Simulation summary

Calculations on TiVNi$_{2}$Si$_{2}$Ge$_{2}$ (space group Fmmm) with DFT (PBEsol) yield a formation energy of -0.4 eV/atom. Calculations on Ti$_{3}$Nb$_{2}$Al$_{2}$ (space group R$\bar{3}$m) with r2SCAN meta-GGA yield a formation energy of -0.3 eV/atom.